compound; space group; system; method; calculated band gap [eV]
Th₅Pb₃; P6₃/mcm; -; r2SCAN meta-GGA; 0.00
Bi₆CoO₁₂; P1̄; -; HSE06 hybrid DFT; 0.97
Y₂ZrO₅; C2/c; -; HSE06 hybrid DFT; 4.87
KCu₂VS₄; Ama2; -; HSE06 hybrid DFT; 2.11
CsLuMgTe3; Cmcm; -; HSE06 hybrid DFT; 2.48
Ga₃₂O₄₇S; C2; start: r²SCAN; GW (G₀W₀@r²SCAN); 4.14
AgZr15O32; P1; -; HSE06 hybrid DFT; 1.70
NaAgO; I4/mmm; -; HSE06 hybrid DFT; 2.41
Li₂CdSnTe₄; I4̄; -; HSE06 hybrid DFT; 1.82
Ba₅Ti₂N₆; P1̄; -; HSE06 hybrid DFT; 2.42
CuGaSnS₄; I4̄; -; HSE06 hybrid DFT; 2.09
Zn₁₆Hf₁₅MoO₄₈; P1; -; HSE06 hybrid DFT; 2.14